DFT results

DFT (PBEsol) gives C substituting for N (next to 6 Ti) in HfZr2Ti2N5 in R-3m (20% C) a unit-cell edge length a of 3.132 Å, a c-axis lattice parameter of 38.38 Å, an average nearest-neighbor distance at the 6-coordinate dopant site of 2.161 Å and a relative change in volume per atom of 1.324 %.

DFT (PBEsol) predicts that aluminum-site gallium (14-fold site) in orthorhombic Al3Ni2Pt in Cmmm (8.33% Ga) has a unit-cell edge length a of 4.126 Å, a length of lattice vector b of 12.33 Å, a c-axis lattice parameter of 2.989 Å, an average nearest-neighbor distance at the 14-coordinate dopant site of 2.717 Å and a relative change in volume per atom of 0.074 %.

DFT (PBEsol) gives Bi substituting for Se in CdHgSe2 in P-4m2 (25% Bi) a unit-cell edge length a of 4.329 Å, a c-axis lattice parameter of 6.503 Å, an average nearest-neighbor distance at the 4-coordinate dopant site of 2.824 Å and a relative change in volume per atom of 6.343 %.

DFT (PBEsol) gives InNTi2 MAX phase a unit-cell edge length a of 3.053 Å and a c-axis lattice parameter of 13.90 Å. In the lab, it shows a = 3.07, c = 13.97 Å (hexagonal).

r2SCAN meta-GGA gives orthorhombic AgAl3 in Cmmm a unit-cell edge length a of 5.643 Å, a length of lattice vector b of 8.106 Å and a c-axis lattice parameter of 2.850 Å.

DFT (PBE) predicts that tetragonal AuHf2 in I4/mmm has a unit-cell edge length a of 3.246 Å, a c-axis lattice parameter of 11.70 Å, a D_calc of 14.93 g cm⁻³, a ⟨d_NN⟩ of 2.979 Å and a shortest nearest-neighbor distance of 2.979 Å. Experiment gives AuHf2 (I4/mmm) a = 3.231, c = 11.606 Å (C11b).

r2SCAN meta-GGA gives zinc-site aluminum (site 2 of 2) in trigonal CdHgS4Zn2 in P3m1 (1 in 8) a unit-cell edge length a of 3.975 Å, a c-axis lattice parameter of 13.33 Å, an average nearest-neighbor distance at the 4-coordinate dopant site of 2.320 Å and a relative change in volume per atom of 1.401 %.

DFT (PBE) gives cubic TaW in Pm-3m a unit-cell edge length a of 3.243 Å, a D_calc of 17.76 g cm⁻³, a ⟨d_NN⟩ of 2.809 Å and a shortest nearest-neighbor distance of 2.809 Å.

DFT (PBE) gives orthorhombic Al3N2P in Cmc2_1 a unit-cell edge length a of 10.20 Å, a length of lattice vector b of 5.805 Å, a c-axis lattice parameter of 5.380 Å, a D_calc of 2.918 g cm⁻³, a ⟨d_NN⟩ of 1.996 Å and an average distance from P to its 4 nearest neighbors of 2.357 Å.

DFT (PBEsol) gives hexagonal MgN2Sn in P-6m2 a unit-cell edge length a of 3.700 Å and a c-axis lattice parameter of 4.359 Å.

DFT (PBE) predicts that rhombohedral CSc2Se in R-3m has a unit-cell edge length a of 3.503 Å, a c-axis lattice parameter of 18.45 Å, a D_calc of 4.597 g cm⁻³, a ⟨d_NN⟩ of 2.456 Å and a shortest nearest-neighbor distance of 2.357 Å.

r2SCAN meta-GGA predicts that Au substituting for Ag (9-fold site) in MgYAg in P31m (1 in 9) has a unit-cell edge length a of 7.615 Å, a c-axis lattice parameter of 4.188 Å, an average nearest-neighbor distance at the 9-coordinate dopant site of 3.017 Å and a relative change in volume per atom of -0.427 %.

DFT (PBEsol) gives trigonal AlGaInSb3 in P3m1 a unit-cell edge length a of 4.430 Å, a c-axis lattice parameter of 10.88 Å, a D_calc of 5.181 g cm⁻³, a ⟨d_NN⟩ of 2.684 Å and a shortest nearest-neighbor distance of 2.659 Å.

DFT (PBE) predicts that tetragonal CLi2N2 in I4/mmm has a unit-cell edge length a of 3.700 Å, a c-axis lattice parameter of 8.725 Å, a D_calc of 1.499 g cm⁻³, a ⟨d_NN⟩ of 1.573 Å and a shortest nearest-neighbor distance of 1.237 Å. When it is measured, a = 3.69, c = 8.67 Å (tetragonal) and the density is 1.51 g/cm³ (tetragonal).

DFT (PBE) gives N substituting for O in NaNbO3 in R3c (1 in 18) a unit-cell edge length a of 5.560 Å, a c-axis lattice parameter of 13.94 Å, a d_avg (doped site to nearest atom) of 1.965 Å and a relative change in volume per atom of 0.824 %.

rev-vdW-DF2 gives trigonal Ge2SeSnTe2 in P3m1 a unit-cell edge length a of 4.221 Å and a c-axis lattice parameter of 10.78 Å.